{"compound": "amorphous-phase In2O3", "system": "H atom (of a hydroxyl; nearest O at 1.028 and 1.49 Å; its O has In at 2.16 Å (which has 6 O), In at 2.28 Å (5 O), In at 2.40 Å (6 O)) at interstitial H (charge -1; as a hydroxyl; nearest metals In at 2.3 Å, In at 2.7 Å, In at 2.7 Å, In at 2.8 Å and In at 3.1 Å)", "method": "LAK on r2SCAN geometries", "remark": "such values missed their lab check, which had only other elements; a learned potential made the glass; it may ionize in a larger cell; metals trap two of the electrons, and in HSE06 such forms are almost never as stable as charge +1; includes a lasting rearrangement of the glass", "²H quadrupolar coupling constant (C_Q) [MHz]": 0.135, "quadrupole asymmetry parameter η": 0.14}
{"compound": "loss of one Cl atom from adsorbed MoO2Cl2 to the Mo(321) surface, leaving MoO2Cl* and Cl*, at a boron precoverage of 16.2 atoms per nm²", "system": "in-plane cell area 1.11 nm²", "method": "r2SCAN+rVV10//rev-vdW-DF2", "remark": "the same calculation in rev-vdW-DF2 missed its lab check on clean surfaces' barriers; it may split as it lands; the barrier may be far too high, as the path may not begin at the reactant's lowest pose; the search may have missed a lower arrangement of the layer", "E_a from the adsorbed reactant [eV]": 0.76}
{"compound": "an O vacancy with added H near the interface of SiO2 on GaN(1-100)", "system": "0.7 Å into the amorphous SiO2 from interface 1", "method": "HISS", "remark": "one site in one model; a metastable level in HSE06; the passivant doesn't stay bonded at the defect; its depth differs with its charge; the same calculation in HSE06 missed its lab check", "+3/+2 CTL relative to the GaN VBM [eV]": 1.24, "+2/+1 CTL relative to the GaN VBM [eV]": 0.23}
{"compound": "amorphous Ga-Zn oxide (Ga:Zn = 2:1)", "system": "O atom (bonded to 2 Ga and 1 Zn; 3.94 Å from the defect) at an O vacancy (charge +2; the missing O was bonded to 3 Ga; nearest metals Ga at 2.0 Å, Ga at 2.5 Å, Ga at 3.1 Å, Ga at 3.5 Å and Ga at 3.5 Å)", "method": "r²SCAN", "remark": "such values missed their lab check; a learned potential made the glass", "NQCC C_Q for ¹⁷O [MHz]": 5.13, "quadrupole asymmetry parameter η": 0.47}
{"compound": "cubic NiSi2", "space_group": "No. 225", "system": "Ni-site Co (Co_Ni), rich limits from the elemental reference phases or the onset of spontaneous vacancy formation, neglecting secondary compound phases", "method": "RPBE on r2SCAN geometries", "remark": "not checked against measurements", "Co impurity formation energy in the Ni-rich limit, referenced to bulk Co [eV]": -0.57, "Co impurity formation energy in the Si-rich limit, referenced to bulk Co [eV]": -1.51}
{"compound": "beta-Si3N4", "space_group": "No. 176", "system": "C-C pair (C_N–C_N), most stable geometry for each charge state", "method": "HSE", "remark": "not checked against measurements", "lowest principal value of the force dipole tensor at defect charge q = 0 (positive when it dilates the crystal) [eV]": -9.1, "intermediate principal elastic dipole component, charge 0 (sign convention: positive = expansive) [eV]": 13.5, "highest principal component of the elastic dipole tensor, P_max (charge state 0, positive for expansion of the host) [eV]": 13.5}
{"compound": "wurtzite GaN", "space_group": "P63mc", "system": "As on N's site next to P on N's site, charge +1, spin 1/2, about C1 symmetry, nucleus: Ga with 3 N at 1.92 to 1.93 Å and 1 As at 2.29 Å, 2.29 Å from the atom with the most spin, the higher in isotropic coupling's size of 2 such", "method": "DD-PBE0 on HSE06 geometries", "⁶⁹Ga quadrupolar coupling constant C_Q [MHz]": 13.5, "N↑ − N↓ in the atom's Voronoi cell [electrons]": 0.002}
{"compound": "ZrO2 in the polar orthorhombic phase (space group Pca2_1, No. 29) with uncompensated V_O on 3.12% of O sites", "system": "constrained to polar-phase (111) (ε_biaxial = 0%), own most stable orientation, Zr32O62 per cell", "method": "r2SCAN+rVV10", "remark": "not checked against measurements", "ΔE relative to the polar Pca2_1 film [meV per formula unit]": 0.0}
{"compound": "In-Ga-Zn oxide (amorphous, 1:3:6 metal atomic ratio)", "system": "In atom (bonded to 5 O; 3.01 Å from the defect) at an O vacancy (charge 0; the missing O was bonded to 3 In and 1 Zn; nearest metals In at 2.0 Å, Zn at 2.4 Å, In at 2.5 Å, In at 2.5 Å and In at 3.0 Å)", "method": "HSE06 on r2SCAN geometries", "remark": "such values missed their lab check, which had only other elements; a learned potential made the glass; it may ionize in a larger cell", "C_Q(¹¹⁵In) [MHz]": -194}
{"compound": "single germanium atom on the (0001) face of titanium", "method": "r2SCAN+rVV10", "remark": "this method missed its lab check on barriers", "lowest hopping diffusion barrier [eV]": 0.070}
{"compound": "OH-terminated α-cristobalite SiO2(101) bearing 4.9 single Si–OH groups per square nanometer", "system": "Br atom (bonded to Ta; Br-Ta 2.48 Å; one of 4 alike) of intact adsorbed TaBr5, θ = 0.61 nm⁻²", "method": "HSE06 ΔSCF on r2SCAN+rVV10 geometries", "remark": "its lab check passed, but had no case like this", "Br 3d5/2 core ionization energy (relative to the vacuum level of the surface with no adsorbate, calibrated using one experimental peak) [eV]": 74.66}
{"compound": "CH3CHCH2/ScSi(010) (Sc/Si-terminated, axis convention c < a < b)", "method": "rev-vdW-DF2", "change in zero-point energy upon adsorption [eV]": -0.05, "net charge of the adsorbed species by Bader analysis [e]": -0.97, "work function change upon adsorption at one adsorbate per 1.16 nm² [eV]": 0.34, "highest harmonic vibrational frequency of the adsorbate [1/cm]": 3031}
{"compound": "substitutional La_Hf in the TiN(001)-electrode/a-HfO2/TiN(001)-electrode stack", "system": "2.5 Å from the outermost electrode layer at interface 1, site with 1 N + 5 O nearest neighbours, areal density 8.6×10¹³ cm⁻²", "method": "LAK", "remark": "one site in one model; includes a wider rearrangement of the stack; another form of the defect shifts it differently; only its sign was checked against measurements", "electron Schottky barrier shift (positive if the effective work function rises) [eV]": 0.40}
{"compound": "amorphous Ga-Zn mixed oxide with a molar Ga-to-Zn ratio of 1:2", "system": "Zn atom (neighbours O at 1.97, 2.02 and 2.03 Å; H at 1.62 Å; nearest metal Zn at 2.72 Å; 1.62 Å from the defect) at an O vacancy with one H 2.8 Å away (charge -1; as H on metal; the missing O was bonded to 3 Ga; the metals nearest to the vacant site are Ga at 1.5 Å, Ga at 1.6 Å, Ga at 2.5 Å, Zn at 3.3 Å and Zn at 3.7 Å)", "method": "r2SCAN ΔSCF", "remark": "not checked against measurements; a learned potential made the glass; metals trap two of the electrons, and in HSE06 such forms are almost never as stable as charge +1; without the cell's charged background, about 0.2 eV higher per unit of positive charge", "ΔE_B(Zn 2p) with respect to the pristine-film Zn average [eV]": -0.27}
{"compound": "amorphous Ga-Zn mixed oxide with a molar Ga-to-Zn ratio of 1:1", "system": "O atom (neighbours Ga at 1.81 Å (which has 4 O), Zn at 1.88 Å (4 O), Zn at 1.96 Å (4 O)), defect-free, melt-quenched sample 5, broadened by 1 eV, energy scale aligned to the experimental peak of ZnO", "method": "LAK with a full core hole on r2SCAN geometries", "remark": "such values missed their lab check; a learned potential made the glass", "O K-edge absorption threshold (taken at a cross-section of 0.25 Mb) [eV]": 532.31, "center of gravity of the O K-edge absorption from 528 to 548 eV [eV]": 538.64, "energy position E_max of the only O K-edge XAS maximum [eV]": 536.8}
{"compound": "Cu substituting for Mo at the coincidence interface of tetragonal MoSi2(110) with Ti(0001)", "system": "one impurity atom per 0.71 nm², near-coincidence match of 4:9 surface cells, in-plane rotation 0.1°, misfit accommodated by straining the titanium 2.8% and 2.5%", "method": "r²SCAN", "remark": "not checked against measurements; an idealized interface, with no sites tried inside the Ti; the conductor would break within itself first", "free-surface segregation energy from a substitutional site in bulk MoSi2, solute on the Ti fracture surface (negative if bound) [eV]": -1.36}